First-principles data

| Compound | Space group | Case | Theory | Remark | Result |
|---|---|---|---|---|---|
| Ti3In | No. 59 | - | DFT (PBEsol) | - | energy of formation -0.2 eV per atom |
| B5P2AsSb2 | R3m | Sn substituting for Sb (site 2 of 2), 1 in 6 | hybrid DFT (HSE06) | doubtful: it includes the strain energy of another functional's geometry | substitution energy 0.9 eV |
| Hf4Zr4CN | No. 12 | - | PET-OMAD-S (machine-learned potential) | - | shear modulus (Hill average) 50.31 GPa; Young's modulus (Hill average) 131.3 GPa; highest zone-centre vibration of the computed cell 602.5 cm⁻¹; energy of mixing from Hf2Zr2N and Hf2Zr2C in the P-3m1 structure -8.137 meV/atom; Poisson's ratio (Hill average) 0.305; longitudinal speed of sound in a polycrystal 4.236 km/s |
| GaBP2 | No. 156 | P_Ga^0 defect (site 1 of 2), 32-site supercell, all Δμ = 0 relative to the elemental phases | DFT (r2SCAN) | - | defect formation energy 2.4 eV |
| AgCuF3(001) | No. 62 | thickness t = 11.0 Å | DFT (r2SCAN) | doubtful | ionization potential 6.5 eV |
| BaNi4Ga6 | No. 187 | V_Ga^0 defect (12-fold site), 33-site supercell, all Δμ = 0 relative to the elemental phases | AM05 | doubtful: it includes the strain energy of another functional's geometry | defect formation energy 1.8 eV |
| Ba3Pd3GaSi2Ge6 | Fmm2 | - | PET-OMAD-S (machine-learned potential) | - | bulk modulus 74 GPa |
| orthorhombic LaTiO3 | Pnma | F substituting for O (5-fold site), 4.17% F | r2SCAN+SOC | - | density of states within about 0.4 eV of the Fermi level 0.498 states/eV per atom |
| PtSn2(010) | No. 14 | thickness t = 9.9 Å | hybrid DFT (HSE06) | doubtful | density of states within about 0.2 eV of the Fermi level 0.387 states/eV per atom |
| CsRb3Cd2Sn2Te8 | P222 | - | hybrid DFT (HSE06) | - | energy of mixing from Rb2CdSnTe4 and Cs2CdSnTe4 in the I-42m structure 1.712 meV/atom |
| cadmium diarsenide(001) | No. 14 | thickness t = 4.1 Å | DFT (PBEsol) | - | surface energy 0.4 J/m² |
| Sr2NiSi3 | Pmm2 | - | AM05 | - | density of states within about 0.4 eV of the Fermi level 0.431 states/eV per atom |
| Nb2CuCS2 | No. 156 | Ta_Nb defect (3-fold site), substitution level 1/8 | DFT (r2SCAN) | - | density of states within about 0.4 eV of the Fermi level 0.259 states/eV per atom |
| ZrBrClI2 | No. 5 | - | r2SCAN0 | doubtful: it includes the strain energy of another functional's geometry | energy of mixing from ZrBr2I2 and ZrCl2I2 in the C2/c structure 0.479 meV/atom |
| InGa3Te2S2 | Pm | - | r2SCAN+D3(BJ) | - | shear modulus (Hill average) 16.63 GPa; Young's modulus (Hill average) 41.71 GPa; energy of mixing from Ga2TeS and In2TeS in the R3m structure 45.81 meV/atom; Poisson's ratio (Hill average) 0.254 |
| scandium iodide | - | atomically thin sheet | vdW-DF3-opt1 | - | electron affinity 4.2 eV |
| HfVS2Se2 | - | sheet | HSE03 | - | largest spin moment on one atom 1.536 μB |
| Mn2Co(001) | No. 141 | thickness t = 15.6 Å | MEAM (force field) | not the ground state | surface energy 1.8 J/m² |
| MnRh6Cd5 | Cmmm | - | DFT (PBEsol) | - | volume 16 Å³ per atom |
| YRh2Zn4 | P42/mnm | (100) surface, 14.7 Å film | DFT (PBEsol) | - | calculated band gap 0.0 eV |
| HfTiSe3Te | P21/m | neutral Te-on-Hf antisite, 24-atom cell, from the pure elements | PET-OMat-S (machine-learned potential) | doubtful: it includes the strain energy of another functional's geometry | defect formation energy 4.2 eV |
| Mg2Ni4C | I41/amd | (001) surface, 11.2 Å film | DFT (r2SCAN) | - | mean distance to the nearest neighbour 2.086 Å; distance between the film's outermost nuclei 9.689 Å; shortest distance between two atoms 1.816 Å |
| LaRuIrGa2 | No. 119 | - | DFT (r2SCAN) | doubtful: it includes the strain energy of another functional's geometry | energy of formation -0.7 eV per atom |
| Ba4Zn3CdO4S4 | Cm | - | SevenNet-0+D3(BJ) (machine-learned potential) | - | transverse speed of sound in a polycrystal 2.056 km/s; elastic Debye temperature 244.6 K |